DFT results

| Crystal | System | Method | Remark | Maximum depth d_max of Ar below the topmost host atom (negative above it) [Å] |
|---|---|---|---|---|
| adsorbate-free buckled-dimer Si(100)-p(2×2) surface | one impact of a neutral 50 eV Ar atom, incident along the normal, on a line that passes 1.31 Å from Si 0.7 Å below the top and 0.90 Å from Si 1.4 Å below the top, slab at 0 K | r²SCAN molecular dynamics | the slab is thin for this impact; one trajectory, not a mean | 2.80 |